First-principles data

1. spinel MgV2O4, -1.6% uniaxial strain parallel to [001]: PBEsol (remark: not the ground state) lowest optical phonon at the zone centre (negative if imaginary) -79.04 cm⁻¹
2. ordered IrPTe0.75S0.25 (R3, no. 146), (0001) biaxial strain, ε = -1.5%: MACE-MPA-0 (machine-learned potential) lowest optical phonon at the zone centre (negative if imaginary) 100.6 cm⁻¹
3. ordered Sc1.5Ga0.5YN3 (P3m1, no. 156), in the Sc3In2GaN6 lattice: PBEsol lowest optical phonon at the zone centre (negative if imaginary) 56.84 cm⁻¹, mean electronic relative permittivity 6.726, long-wavelength refractive index (mean over directions) 2.594, birefringence (extraordinary less ordinary index) 0.001
4. Ir2 Ni2 V1 (C2/m, no. 12): r2SCAN lowest optical phonon at the zone centre (negative if imaginary) 115.1 cm⁻¹
5. Ag2 Mg1 S4 Si1 (I-42m, no. 121), under an applied pressure of 1 GPa: r2SCAN lowest optical phonon at the zone centre (negative if imaginary) 49.12 cm⁻¹, mean electronic relative permittivity 5.308, long-wavelength refractive index (mean over directions) 2.304, birefringence (extraordinary less ordinary index) 0.147
6. Bi1 Br1 Ca2 (R-3m, no. 166), uniaxial ε_[0001] = +2%, ε_⊥ = 0: PBEsol lowest optical phonon at the zone centre (negative if imaginary) 37.10 cm⁻¹
7. S2 Se4 Sn3 (P3m1, no. 156): rVV10 lowest optical phonon at the zone centre (negative if imaginary) 21.35 cm⁻¹
8. ilmenite-type zinc metagermanate, (0001) biaxial strain, ε = +2.4%: PBEsol lowest optical phonon at the zone centre (negative if imaginary) 118.9 cm⁻¹, mean electronic relative permittivity 4.658, long-wavelength refractive index (mean over directions) 2.158, birefringence (extraordinary less ordinary index) -0.078
9. Co2PtNi (I4/mmm), -3% biaxial strain in the (100) plane: r2SCAN lowest optical phonon at the zone centre (negative if imaginary) 157.4 cm⁻¹
10. Ru2NiAl3 (P-3m1): HSE06 lowest optical phonon at the zone centre (negative if imaginary) 204.9 cm⁻¹
11. MgHgTeSe (Cm): r2SCAN lowest optical phonon at the zone centre (negative if imaginary) 20.86 cm⁻¹
12. Ba2LaNbO6 (R-3), -1.6% biaxial strain in the (0001) plane: r2SCAN lowest optical phonon at the zone centre (negative if imaginary) -52.52 cm⁻¹, mean electronic relative permittivity 4.489, long-wavelength refractive index (mean over directions) 2.119, birefringence (extraordinary less ordinary index) -0.023
13. Ca1 O3 Sr2 (P-3m1, no. 164), (0001) biaxial strain, ε = +0.5%: r2SCAN lowest optical phonon at the zone centre (negative if imaginary) 100.3 cm⁻¹, mean lattice thermal conductivity at 300 K 7.648 W/(m K), lattice thermal conductivity across the c axis at 300 K 7.696 W/(m K), lattice thermal conductivity along the c axis at 300 K 7.552 W/(m K), mean lattice thermal conductivity at 300 K with a single isotope of each element 7.678 W/(m K)
14. matlockite-type BaFI (P4/nmm, no. 129): PBEsol lowest optical phonon at the zone centre (negative if imaginary) 65.50 cm⁻¹, mean electronic relative permittivity 3.885, mean lattice thermal conductivity at 300 K 1.668 W/(m K), lattice thermal conductivity across the c axis at 300 K 1.943 W/(m K), lattice thermal conductivity along the c axis at 300 K 1.117 W/(m K), mean lattice thermal conductivity at 300 K with a single isotope of each element 1.669 W/(m K)
15. scrutinyite (plumbic oxide), under +3.6% shear between [001] and [100]: PET-MAD-S 1.6 (machine-learned potential) lowest optical phonon at the zone centre (negative if imaginary) 83.26 cm⁻¹
16. Cs3 F4 Tl1 (R3m, no. 160), (0001) biaxial strain, ε = -2%: r2SCAN lowest optical phonon at the zone centre (negative if imaginary) 32.76 cm⁻¹